Simulation summary

Within r2SCAN, an ordered alloy with C substituting for 1 of 8 N atoms in aluminium nitride (AlN) (space group P6_3mc) (wurtzite structure, neutral Al8N7C cell of symmetry Cm, in tension along [0001], other stresses relaxed) (remark: the cell distorts with no load, and only one orientation of that was followed; past the peak, where the crystal may have given way) is found to have a stored elastic energy at 3.4% elongation of 8.6 meV per atom.
orthorhombic nickel monosilicide (NiSi) (space group Pnma) (MnP prototype, b < a < c setting, [011] tensile loading, other stresses relaxed to zero) was studied in r2SCAN (remark: the structure may change to another form before the highest stress), where its stored elastic energy at 8.8% elongation equals 45.0 meV per atom, its stored elastic energy at 9.4% elongation equals 49.4 meV per atom, its stored elastic energy at 10% elongation equals 53.5 meV per atom, its stored elastic energy at 11.2% elongation equals 62.2 meV per atom, its stored elastic energy at 11.9% elongation equals 66.6 meV per atom and its stored elastic energy at 12.5% elongation equals 71.2 meV per atom.
Si3N4 (space group P63/m) (β-Si3N4-type structure, in uniaxial strain normal to (11-20), lateral lattice held) was studied in r2SCAN, where its stored elastic energy at 18% elongation equals 384.4 meV per atom, its stored elastic energy at 20% elongation equals 456.9 meV per atom, its stored elastic energy at 21% elongation equals 496.5 meV per atom, its stored elastic energy at 21.8% elongation equals 524.5 meV per atom, its stored elastic energy at 22.5% elongation equals 551.8 meV per atom and its stored elastic energy at 24% elongation equals 602.4 meV per atom.
GaAs (space group F-43m) (in tension along [100], other stresses relaxed) was studied in r2SCAN, where its stored elastic energy at 15% elongation equals 141.1 meV per atom, its stored elastic energy at 17.5% elongation equals 190.2 meV per atom, its stored elastic energy at 20% elongation equals 245.0 meV per atom, its stored elastic energy at 22.5% elongation equals 304.6 meV per atom, its stored elastic energy at 25% elongation equals 367.5 meV per atom and its stored elastic energy at 27.5% elongation equals 432.7 meV per atom.